Calculated properties

AlHCl2 adsorbed on Mo(110); rev-vdW-DF2 (remark: some starts fell apart, so it may be short-lived); zero-point energy change on adsorption (ΔZPE) 0.01 eV; net charge of the adsorbed species by Bader analysis -0.38 e; change in work function due to adsorption of one adsorbate per 1.12 nm² -0.13 eV; highest harmonic wavenumber of the adsorbate 1320 1/cm
Rh(CH₂CHCH₂)₃ on Si-terminated RhSi(011) (MnP prototype, axes b < a < c); rev-vdW-DF2; zero-point energy change on adsorption (ΔZPE) -0.02 eV; net charge of the adsorbed species by Bader analysis -1.07 e; change in work function due to adsorption of one adsorbate per 1.58 nm² -0.41 eV; highest harmonic wavenumber of the adsorbate 3123 1/cm